Calculated properties

Calculations on ordered PdGe<sub>0.5</sub>Si<sub>0.5</sub> (100) (Pmn2<sub>1</sub>) (film 5.2 angstroms in thickness) with DFT-PBEsol yield an E<sub>surf</sub> of 1.40 J/m². With DFT-PBE, we obtain for body-centered tetragonal indium (110) (film 19.5 angstroms in thickness) an E<sub>surf</sub> of 0.36 J/m². Measurements on In (I4/mmm) find a mean surface energy of 0.63 J/m² (generally measured just below the melting point). With DFT-PBE, we obtain for YScAlN<sub>3</sub> (100) (C2/m) (film 14.4 angstroms in thickness) an E<sub>surf</sub> of 2.07 J/m². With DFT-PBE, we obtain for tetragonal rutile vanadium dioxide (001) (film 7.0 angstroms in thickness) (remark: doubtful: it includes the strain energy of another functional's geometry) an E<sub>surf</sub> of 1.38 J/m². With PBE+D4, we obtain for the (001) face of magnesium oxide (MgO) (Fm-3m) (film 17.0 angstroms in thickness) (remark: doubtful: it includes the strain energy of another functional's geometry) an E<sub>surf</sub> of 1.14 J/m². In the lab, it shows a surface energy of 1.2 J/m² (rock-salt, (001) face). With DFT (LDA), we obtain for rutile tin dioxide (100) (film 7.2 angstroms in thickness) (remark: doubtful: it includes the strain energy of another functional's geometry) an E<sub>surf</sub> of 1.62 J/m². With DFT-PBEsol, we obtain for TaTiC<sub>2</sub> (110) (P4/mmm) (film 4.4 angstroms in thickness) an E<sub>surf</sub> of 2.04 J/m². With DFT (LDA), we obtain for titanium dioxide-II (001) (film 9.8 angstroms in thickness) (remark: doubtful: it includes the strain energy of another functional's geometry) an E<sub>surf</sub> of 1.41 J/m². In the lab, TiO2 (rutile, P42/mnm) shows a mean surface energy of 2.2 J/m² (surface enthalpy). Calculations on eta-AuSn<sub>4</sub> (110) (Ccce) (film 11.6 angstroms in thickness) with DFT-PBEsol (remark: doubtful: it includes the strain energy of another functional's geometry) yield an E<sub>surf</sub> of 0.56 J/m². Calculations on Mg<sub>3</sub>NiC<sub>4</sub> (010) (Immm) (film 4.3 angstroms in thickness) with DFT-r2SCAN (remark: doubtful: it includes the strain energy of another functional's geometry) yield an E<sub>surf</sub> of 0.80 J/m². Calculations on Co<sub>2</sub>PtNi<sub>2</sub> (11-20) (R3m) (film 5.1 angstroms in thickness) with DFT-r2SCAN (remark: doubtful: it includes the strain energy of another functional's geometry) yield an E<sub>surf</sub> of 2.15 J/m². Calculations on ordered Ge<sub>0.5</sub>Si<sub>0.5</sub>O<sub>2</sub> (010) (Cmmm) (film 12.4 angstroms in thickness) with DFT-PBE yield an E<sub>surf</sub> of 0.89 J/m².